CsKNa2S2 in P4mm
functional: r2SCAN
atomic volume: 28.3 Å³ per atom